| compound | system | theory | remark | result |
|---|---|---|---|---|
| tetragonal P42/nmc HfO₂ with Cr substituting 12.5% of the cation sites and charge-compensating vacancies on 3.12% of the O sites | 0 GPa, Hf₂₈Cr₄O₆₂ quasirandom supercell, single configuration | r2SCAN+rVV10 | this method missed its lab check; the tetragonal cell is distorted, and is tetragonal only on average | mean static permittivity (at fixed strain) 24.3; lowest principal static permittivity (at fixed strain) 20.3; middle principal static permittivity (at fixed strain) 25.8; highest principal static permittivity (at fixed strain) 26.7 |
| tetragonal (P42/nmc) ZrO2 with Ti on 6.25% of the cation sites | clamped to the polar phase's (001) plane at -2% biaxial strain, in its own lowest orientation, one quasi-random Zr30Ti2O64 cell | DFT-LDA | the same calculation in r2SCAN+rVV10 missed its lab check | mean static permittivity (at fixed strain) 43.4; static permittivity normal to the film (at fixed strain, with its fourfold axis along the film's normal) 20.9; lowest principal static permittivity (at fixed strain) 20.8; middle principal static permittivity (at fixed strain) 50.2; highest principal static permittivity (at fixed strain) 59.2 |
| tetragonal (P42/nmc) HfO2 with Fe on 6.25% of the cation sites and compensating vacancies on 1.56% of the O sites | stress-free, one quasi-random Hf30Fe2O63 cell | DFT-LDA | the same calculation in r2SCAN+rVV10 missed its lab check; the tetragonal cell is distorted, and is tetragonal only on average | mean static permittivity (at fixed strain) 31.9; lowest principal static permittivity (at fixed strain) 20.4; middle principal static permittivity (at fixed strain) 29.5; highest principal static permittivity (at fixed strain) 45.7 |
| Ti-substituted Hf₀.₅Zr₀.₅O₂ with the tetragonal P42/nmc structure and an Ti cation fraction of 6.25% | Hf₁₅Zr₁₅Ti₂O₆₄ SQS supercell, one configuration, matched to the polar phase's (111) plane at -3% biaxial strain, own lowest-energy orientation | r2SCAN+rVV10 | this method missed its lab check; the tetragonal cell is distorted, and is tetragonal only on average; linear only in small fields | mean static permittivity (at fixed strain) 26.4; static permittivity normal to the film (at fixed strain, with its fourfold axis at about 55° to the film's normal) 26.7; lowest principal static permittivity (at fixed strain) 16.8; middle principal static permittivity (at fixed strain) 29.6; highest principal static permittivity (at fixed strain) 32.8 |
| Nb,N-codoped polar orthorhombic ZrO₂ (Pca2₁) with Nb on 3.12% of cation sites and N on 1.56% of anion sites | 0 GPa, Zr₃₁NbO₆₃N quasirandom supercell, single configuration | HSE06 hybrid DFT | - | mean static permittivity (at fixed strain) 25.5; static permittivity along the long axis a (at fixed strain) 21.0; static permittivity along b (at fixed strain) 27.5; static permittivity along the polar axis c (at fixed strain) 27.8 |
| lutetium-doped HfO₂, monoclinic P21/c polymorph, 6.25% cation-site substitution, 1.56% of O sites vacant as compensation | Hf₃₀Lu₂O₆₃ SQS supercell, one configuration, matched to the polar phase's (001) plane at 0% biaxial strain, own lowest-energy orientation | DFT-LDA | not checked against measurements | mean static permittivity (at fixed strain) 17.1; static permittivity normal to the film (at fixed strain, with its long axis along the film's normal and its twofold axis in the film's plane) 14.5; mean optical permittivity 4.94; lowest principal static permittivity (at fixed strain) 14.2; middle principal static permittivity (at fixed strain) 18.2; highest principal static permittivity (at fixed strain) 18.9 |
| tetragonal P42/nmc HfO₂ with B substituting 6.25% of the cation sites and charge-compensating vacancies on 1.56% of the O sites | 0 GPa, Hf₃₀B₂O₆₃ quasirandom supercell, single configuration | r2SCAN+rVV10 | this method missed its lab check; the tetragonal cell is distorted, and is tetragonal only on average | mean static permittivity (at fixed strain) 28.1; lowest principal static permittivity (at fixed strain) 19.8; middle principal static permittivity (at fixed strain) 28.8; highest principal static permittivity (at fixed strain) 35.6 |
| polar orthorhombic (Pca21) Hf₀.₅Zr₀.₅O₂ with Gd on 12.5% of the cation sites and Ta on 12.5% of the cation sites | 0 GPa, Hf₁₂Zr₁₂Gd₄Ta₄O₆₄ quasirandom supercell, single configuration | r2SCAN meta-GGA | - | mean static permittivity (at fixed strain) 26.0; static permittivity along the long axis a (at fixed strain) 21.8; static permittivity along b (at fixed strain) 28.6; static permittivity along the polar axis c (at fixed strain) 27.6 |
| anatase TiO₂ with 2 Ti replaced by Zr in a supercell of 8 formula units | one quasi-random arrangement, no external stress, P-1 space group, axes of the anatase parent cell with a ≤ b, single-domain fixed-cell response at 0 K | DFT-LDA | the same calculation in r2SCAN+rVV10 missed its lab check | mean static permittivity 49.6; static permittivity along a 80.2; static permittivity along b 45.5; static permittivity along c 23.0 |
| tetragonal P42/nmc ZrO₂ with Al substituting 6.25% of the cation sites and charge-compensating vacancies on 1.56% of the O sites | Zr₃₀Al₂O₆₃ SQS supercell, one configuration, matched to the polar phase's (111) plane at +3% biaxial strain, own lowest-energy orientation | r2SCAN meta-GGA | the same calculation in r2SCAN+rVV10 missed its lab check; the tetragonal cell is distorted, and is tetragonal only on average | mean static permittivity (at fixed strain) 38.7; static permittivity normal to the film (at fixed strain, with its fourfold axis at about 55° to the film's normal) 29.5; lowest principal static permittivity (at fixed strain) 19.3; middle principal static permittivity (at fixed strain) 35.0; highest principal static permittivity (at fixed strain) 61.9 |
| cerium-doped tetragonal ZrO₂ (P42/nmc) at 12.5% cation substitution, dopants stacked in consecutive adjacent cation planes normal to the polar structure's c axis | Zr₂₈Ce₄O₆₄ cell at its equilibrium lattice parameters | HSE06 hybrid DFT | the same calculation in r2SCAN+rVV10 missed its lab check | mean static permittivity (at fixed strain) 51.8; lowest principal static permittivity (at fixed strain) 20.5; middle principal static permittivity (at fixed strain) 64.2; highest principal static permittivity (at fixed strain) 70.6 |
| rutile TiO2 | (101) film at +1% biaxial strain, space group P1, the ideal rutile cell's axes, single domain at 0 K and fixed strain | DFT (PBEsol) | the same calculation in r2SCAN+rVV10 missed its lab check; its symmetry isn't settled; undoped rutile TiO2 comes out much too soft | mean static permittivity 362; static permittivity normal to the film 444; static permittivity along a 206; static permittivity along b 207; static permittivity along c 670 |
| polar orthorhombic (Pca21) ZrO₂ with Ge on 6.25% of the cation sites | (001)-oriented film at +1% biaxial strain, single Zr₃₀Ge₂O₆₄ special quasirandom structure | r2SCAN meta-GGA | not checked against measurements | mean static permittivity (at fixed strain) 29.3; static permittivity normal to the film (at fixed strain) 33.0; mean optical permittivity 4.96; static permittivity along the long axis a (at fixed strain) 20.9; static permittivity along b (at fixed strain) 33.8; static permittivity along the polar axis c (at fixed strain) 33.0 |
| polar orthorhombic HfO₂ (space group 29) with cation-site Sb at 18.8% and compensating O vacancies on 4.69% of the O sublattice | 0 GPa, Hf₂₆Sb₆O₆₁ quasirandom supercell, single configuration | HSE06 hybrid DFT | - | mean static permittivity (at fixed strain) 23.9; static permittivity along the long axis a (at fixed strain) 21.7; static permittivity along b (at fixed strain) 24.7; static permittivity along the polar axis c (at fixed strain) 25.2 |
| P21/c ZrO₂ with 6.25% of the cations replaced by Lu and 6.25% by Nb | 0 GPa, Zr₂₈Lu₂Nb₂O₆₄ quasirandom supercell, single configuration | r2SCAN meta-GGA | - | mean static permittivity (at fixed strain) 20.8; lowest principal static permittivity (at fixed strain) 16.8; middle principal static permittivity (at fixed strain) 22.0; highest principal static permittivity (at fixed strain) 23.7 |
| anatase TiO₂ supercell of 16 formula units with 1 Y and 1 Ta substituting for Ti | most stable of the configurations tested, unstressed P1 structure, axes as in ideal anatase with a ≤ b, single-domain constant-strain values at 0 K | r2SCAN+rVV10 with PBEsol's Born charges and ε∞ | this method missed its lab check; the cell is polar, so this may be a frozen ferroelectric's response | mean static permittivity 46.9; static permittivity along a 54.1; static permittivity along b 59.6; static permittivity along c 27.1 |
| monoclinic (P21/c) ZrO2 with uncompensated vacancies on 1.56% of the O sites | clamped to the polar phase's (001) plane at -2% biaxial strain, in its own lowest orientation, Zr32O63 cell | DFT (PBEsol) | not checked against measurements | mean static permittivity (at fixed strain) 19.7; static permittivity normal to the film (at fixed strain, with its long axis along the film's normal and its twofold axis in the film's plane) 16.4; mean optical permittivity 5.57; lowest principal static permittivity (at fixed strain) 16.2; middle principal static permittivity (at fixed strain) 20.8; highest principal static permittivity (at fixed strain) 22.1 |
| Sc-substituted rutile TiO₂ (8-f.u. supercell, 2 Sc_Ti, 1 oxygen vacancy) | most stable configuration found, (110)-oriented film, 0% in-plane biaxial strain, Imm2 symmetry, axes of the ideal rutile cell (a ≤ b), monodomain at 0 K and fixed strain | r2SCAN+rVV10 with PBEsol's Born charges and ε∞ | this method missed its lab check; for one orientation of the dopants; undoped rutile TiO2 comes out much too soft | mean static permittivity 38.0; static permittivity normal to the film 19.1; static permittivity along a 37.4; static permittivity along b 37.4; static permittivity along c 39.3 |
| perovskite SrTiO3 with 4 Ca for Sr in 8 formula units | one quasi-random cell, (110) film at +2% biaxial strain, space group P1, pseudocubic axes a ≤ b, single domain at 0 K and fixed strain | DFT-LDA | the same calculation in r2SCAN+rVV10 missed its lab check; the perovskite cell's tilts and polarity may come from its cation order; for one orientation of the dopants; the cell is polar, so this may be a frozen ferroelectric's response; omits the quantum motion that keeps real SrTiO3 non-polar | mean static permittivity 174; static permittivity normal to the film 97.6; static permittivity along a 153; static permittivity along b 49.6; static permittivity along c 321 |
| perovskite-structured CaZrO₃ | (001)-oriented film under +1% biaxial strain, space group P21/m, pseudocubic axes with a ≤ b, single domain, 0 K, constant strain | r2SCAN+rVV10 with PBEsol's Born charges and ε∞ | not checked against measurements | mean static permittivity 42.3; static permittivity normal to the film 27.5; static permittivity along a 34.2; static permittivity along b 65.2; static permittivity along c 27.5 |
| magnesium-doped HfO₂, monoclinic P21/c polymorph, 3.12% cation-site substitution, 1.56% of O sites vacant as compensation | Hf₃₁MgO₆₃ SQS supercell, one configuration, matched to the polar phase's (001) plane at -3% biaxial strain, own lowest-energy orientation | r2SCAN+rVV10 | not checked against measurements | mean static permittivity (at fixed strain) 16.0; static permittivity normal to the film (at fixed strain, with its long axis along the film's normal and its twofold axis in the film's plane) 14.2; mean optical permittivity 4.56; lowest principal static permittivity (at fixed strain) 13.7; middle principal static permittivity (at fixed strain) 16.7; highest principal static permittivity (at fixed strain) 17.7 |
| tetragonal (P42/nmc) ZrO2 with N on 3.12% of the anion sites and H on 3.12% of the anion sites | stress-free, Zr32O60N2H2 cell | r2SCAN meta-GGA | the same calculation in r2SCAN+rVV10 missed its lab check | mean static permittivity (at fixed strain) 51.4; lowest principal static permittivity (at fixed strain) 19.5; middle principal static permittivity (at fixed strain) 66.5; highest principal static permittivity (at fixed strain) 68.4 |
| tetragonal (P42/nmc) ZrO2 with Sc on 6.25% of the cation sites and compensating vacancies on 1.56% of the O sites | clamped to the polar phase's (111) plane at -1% biaxial strain, in its own lowest orientation, one quasi-random Zr30Sc2O63 cell | r2SCAN meta-GGA | the same calculation in r2SCAN+rVV10 missed its lab check | mean static permittivity (at fixed strain) 56.1; static permittivity normal to the film (at fixed strain, with its fourfold axis at about 55° to the film's normal) 74.3; lowest principal static permittivity (at fixed strain) 19.3; middle principal static permittivity (at fixed strain) 49.1; highest principal static permittivity (at fixed strain) 99.9 |
| monoclinic P21/c phase of HfO₂ with 6.25 cat.% La, a compensating O-vacancy site fraction of 1.56% and an uncompensated one of 3.12% | 0 GPa, Hf₃₀La₂O₆₁ quasirandom supercell, single configuration | DFT (PBEsol) | not checked against measurements; the gap is narrow, which makes responses unsure | mean static permittivity (at fixed strain) 20.7; mean optical permittivity 6.05; lowest principal static permittivity (at fixed strain) 16.3; middle principal static permittivity (at fixed strain) 20.7; highest principal static permittivity (at fixed strain) 25.0 |
| polar orthorhombic (Pca21) Hf₀.₅Zr₀.₅O₂ with Ca on 6.25% of the cation sites and Nb on 12.5% of the cation sites | 0 GPa, Hf₁₃Zr₁₃Nb₄Ca₂O₆₄ quasirandom supercell, single configuration | HSE06 hybrid DFT | - | mean static permittivity (at fixed strain) 26.3; static permittivity along the long axis a (at fixed strain) 21.9; static permittivity along b (at fixed strain) 29.2; static permittivity along the polar axis c (at fixed strain) 27.8 |
| tetragonal (P42/nmc) HfO2 | clamped to the polar phase's (011) plane at +3% biaxial strain, in its own lowest orientation | DFT-LDA | the same calculation in r2SCAN+rVV10 missed its lab check; the tetragonal cell is distorted, and is tetragonal only on average | mean static permittivity (at fixed strain) 24.6; static permittivity normal to the film (at fixed strain, with its fourfold axis in the film's plane) 29.7; lowest principal static permittivity (at fixed strain) 19.0; middle principal static permittivity (at fixed strain) 24.9; highest principal static permittivity (at fixed strain) 29.7 |
| perovskite-phase SrTiO₃ with Ba occupying 1 of the Sr sites in 4 formula units | (111) film at 0% biaxial strain, space group Pm, pseudocubic axes a ≤ b ≤ c, single domain at 0 K and fixed strain | r2SCAN+rVV10 with PBEsol's Born charges and ε∞ | this method missed its lab check; for one orientation of the dopants; the cell is polar, so this may be a frozen ferroelectric's response; omits the quantum motion that keeps real SrTiO3 non-polar | mean static permittivity 200; static permittivity normal to the film 235; static permittivity along a 266; static permittivity along b 166; static permittivity along c 166 |
| polar orthorhombic (Pca21) HfO2 with La on 3.12% of the cation sites, Sc on 3.12% of the cation sites and compensating vacancies on 1.56% of the O sites | stress-free, one quasi-random Hf30LaScO63 cell | DFT-LDA | - | mean static permittivity (at fixed strain) 21.6; static permittivity along the long axis a (at fixed strain) 19.6; static permittivity along b (at fixed strain) 23.0; static permittivity along the polar axis c (at fixed strain) 22.1 |
| polar orthorhombic (Pca21) HfO2 with Sr on 3.12% of the cation sites and compensating vacancies on 1.56% of the O sites | (001) film at +3% biaxial strain, one quasi-random Hf31SrO63 cell | DFT (PBEsol) | not checked against measurements | mean static permittivity (at fixed strain) 27.7; static permittivity normal to the film (at fixed strain) 29.2; mean optical permittivity 5.04; static permittivity along the long axis a (at fixed strain) 21.9; static permittivity along b (at fixed strain) 32.1; static permittivity along the polar axis c (at fixed strain) 29.2 |
| tetragonal P42/nmc Hf₀.₅Zr₀.₅O₂ with Be substituting 3.12% of the cation sites and charge-compensating vacancies on 1.56% of the O sites | Zr₁₆Hf₁₅BeO₆₃ SQS supercell, one configuration, matched to the polar phase's (111) plane at -2% biaxial strain, own lowest-energy orientation | r2SCAN meta-GGA | the same calculation in r2SCAN+rVV10 missed its lab check; the tetragonal cell is distorted, and is tetragonal only on average | mean static permittivity (at fixed strain) 31.9; static permittivity normal to the film (at fixed strain, with its fourfold axis at about 55° to the film's normal) 27.8; lowest principal static permittivity (at fixed strain) 17.9; middle principal static permittivity (at fixed strain) 31.8; highest principal static permittivity (at fixed strain) 46.1 |
| monoclinic (P21/c) Hf0.5Zr0.5O2 with Ga on 12.5% of the cation sites and Nb on 12.5% of the cation sites | stress-free, one quasi-random Hf12Zr12Ga4Nb4O64 cell | HSE06 hybrid DFT | - | mean static permittivity (at fixed strain) 20.1; lowest principal static permittivity (at fixed strain) 16.8; middle principal static permittivity (at fixed strain) 20.8; highest principal static permittivity (at fixed strain) 22.8 |
| tetragonal P42/nmc ZrO₂ with Ca substituting 3.12% of the cation sites and charge-compensating vacancies on 1.56% of the O sites | Zr₃₁CaO₆₃ SQS supercell, one configuration, matched to the polar phase's (001) plane at -2% biaxial strain, own lowest-energy orientation | r2SCAN meta-GGA | the same calculation in r2SCAN+rVV10 missed its lab check | mean static permittivity (at fixed strain) 40.9; static permittivity normal to the film (at fixed strain, with its fourfold axis in the film's plane) 56.1; lowest principal static permittivity (at fixed strain) 19.5; middle principal static permittivity (at fixed strain) 46.3; highest principal static permittivity (at fixed strain) 56.9 |